Computed values

Crystal; Symmetry; System; Functional; Remark; Result
ZrTiPdPtSi2; I212121; -; MS1; -; "harmonic mean of the directional hole effective masses 0.668 m_0; alloy formation enthalpy from the P-4m2 parent compounds ZrTiPt2Si2 and ZrTiPd2Si2 -0.260 meV atom⁻¹"
CaAl2Ga4; I4/mmm, #139; on the lattice of CaMg2Ga4; HSE06; doubtful: the k-mesh, or the interpolation on it, may be too coarse; mean density of states in a window of roughly ±0.2 eV centred on EF 0.418 states/eV per atom
ordered InSe0.75S0.25; R3m, #160; at 0.5 GPa; PET-MAD-S 1.6+D3(BJ) (machine-learned potential); -; frequency of the lowest Γ-point optical mode (negative values denote imaginary frequencies) 21.31 cm⁻¹
ZnPbBiSb; Cc, #9; -; vdW-DF-C09; -; V/N 34 A^3/atom
Sc3N2; P-3m1, #164; +1.5% biaxial strain in the (0001) plane, other dimensions held; rSCAN; -; mean density of states in a window of roughly ±0.2 eV centred on EF 0.325 states/eV per atom
MoSi5Sn6; P3m1, #156; -; HSE06; -; E_f 0.4 eV per atom
YIn2GaN4; P-42m, #111; -; RS-DDH; -; calculated bandgap energy 1.7 eV
BaTe3 (barium tritelluride); C2/m, #12; -; PET-OMat-S (machine-learned potential); doubtful: the cell is unstable against strain in DFT; "isotropic shear modulus μ (Hill approximation) 12.39 GPa; Hill-averaged Young's modulus 31.73 GPa; isotropic Poisson ratio (VRH) 0.281; polycrystalline longitudinal sound velocity 2.698 km s⁻¹; polycrystalline transverse sound velocity 1.490 km s⁻¹; θD from elastic constants 146.2 K"